compound & symmetry & functional & polycrystalline shear modulus G [GPa] & isotropic modulus of elasticity E [GPa] & Poisson's ratio (polycrystalline average) & elastic stiffness constant C11 [GPa] & elastic stiffness constant C12 [GPa] & elastic stiffness constant C13 [GPa] \\
\hline
NaCaB5O6(OH)6·5H2O & P-1 & revPBE+D3 & 18.4 & 47.3 & 0.284 & 77.3 & 16.6 & 18.1 \\